{"compound": "R3m InGaZnO4 with 11.1% of the Zn atoms replaced by Si (1.4×10²¹ cm⁻³)", "system": "crystal with Ga and Zn in separate layers, periodic array of neutral dopants, at the undoped r2SCAN lattice, site symmetry m", "method": "DFT-r2SCAN", "remark": "not checked against measurements; the cell's shape limits the site symmetry", "average first-shell distance around silicon [angstrom]": 1.665, "smallest interatomic separation between Si and its nearest neighbors (NN) [angstrom]": 1.662, "longest bond length around Si [angstrom]": 1.672, "shift of Si away from its nominal lattice site [angstrom]": 0.10, "mean nearest-neighbour distance at the substitution site in the pristine host [angstrom]": 1.987}
{"compound": "R3m InGaZnO4 with 11.1% of the In atoms replaced by Si (1.4×10²¹ cm⁻³)", "system": "crystal with Ga and Zn in separate layers, periodic array of neutral dopants, at the undoped r2SCAN lattice, site symmetry m", "method": "DFT-r2SCAN", "remark": "not checked against measurements; the cell's shape limits the site symmetry", "average first-shell distance around silicon [angstrom]": 1.866, "smallest interatomic separation between Si and its nearest neighbors (NN) [angstrom]": 1.855, "longest bond length around Si [angstrom]": 1.891, "shift of Si away from its nominal lattice site [angstrom]": 0.02, "mean nearest-neighbour distance at the substitution site in the pristine host [angstrom]": 2.188}
{"compound": "hexagonal ZnO (P63mc) in which Si substitutes for 1.39% of the Zn (dopant concentration 5.9×10²⁰ cm⁻³)", "system": "periodically repeated neutral impurity with 3m point symmetry, at the pure host's r2SCAN lattice constants", "method": "DFT-r2SCAN", "remark": "not checked against measurements", "average first-shell distance around silicon [angstrom]": 1.662, "smallest interatomic separation between Si and its nearest neighbors (NN) [angstrom]": 1.662, "longest bond length around Si [angstrom]": 1.663, "shift of Si away from its nominal lattice site [angstrom]": 0.01, "mean nearest-neighbour distance at the substitution site in the pristine host [angstrom]": 1.973}
{"compound": "GaN (P63mc) at a doping level of 1.2×10²¹ cm⁻³ (2.78% substitution of Ga by Si)", "system": "periodically repeated neutral impurity with 3m point symmetry, at the pure host's r2SCAN lattice constants", "method": "DFT-r2SCAN", "remark": "not checked against measurements", "average first-shell distance around silicon [angstrom]": 1.783, "shift of Si away from its nominal lattice site [angstrom]": 0.00, "mean nearest-neighbour distance at the substitution site in the pristine host [angstrom]": 1.948}
{"compound": "InAs (space group F-43m) doped with 6.6×10²⁰ cm⁻³ Si occupying 3.7% of the In sublattice", "system": "charge-neutral periodic doping, cell fixed to the undoped r2SCAN+rVV10 lattice, dopant site symmetry -43m", "method": "DFT-r2SCAN", "remark": "not checked against measurements", "average first-shell distance around silicon [angstrom]": 2.430, "shift of Si away from its nominal lattice site [angstrom]": 0.00, "mean nearest-neighbour distance at the substitution site in the pristine host [angstrom]": 2.634}
{"compound": "GaN (P63mc) at a doping level of 2.7×10²¹ cm⁻³ (6.25% substitution of N by Si)", "system": "periodically repeated neutral impurity with 3m point symmetry, at the pure host's r2SCAN lattice constants", "method": "DFT-r2SCAN", "remark": "not checked against measurements", "average first-shell distance around silicon [angstrom]": 2.187, "smallest interatomic separation between Si and its nearest neighbors (NN) [angstrom]": 2.183, "longest bond length around Si [angstrom]": 2.188, "shift of Si away from its nominal lattice site [angstrom]": 0.12, "mean nearest-neighbour distance at the substitution site in the pristine host [angstrom]": 1.948}
{"compound": "Ge (Fd-3m) with Si on 3.12% of the Ge sites (1.4×10²¹ cm⁻³)", "system": "periodic array of neutral dopants, at the undoped r2SCAN lattice, site symmetry -43m", "method": "DFT-r2SCAN", "remark": "not checked against measurements", "average first-shell distance around silicon [angstrom]": 2.420, "shift of Si away from its nominal lattice site [angstrom]": 0.00, "mean nearest-neighbour distance at the substitution site in the pristine host [angstrom]": 2.458}